{"compound": "amorphous InGaZnO4", "system": "In atom (with a share of the trapped electrons; neighbours O at 2.07, 2.17 and 2.19 Å; nearest metal Ga at 2.66 Å; 1.62 Å from the defect) at an O vacancy (charge 0; the missing O was bonded to 1 In, 1 Ga and 1 Zn; nearest metals In at 1.6 Å, Ga at 1.7 Å, Zn at 2.2 Å, Zn at 3.0 Å and Ga at 3.6 Å)", "method": "LAK on r2SCAN geometries", "remark": "such values missed their lab check, which had only other elements; a learned potential made the glass", "QCC C_Q for In-115 [MHz]": 304, "EFG asymmetry parameter η": 0.58}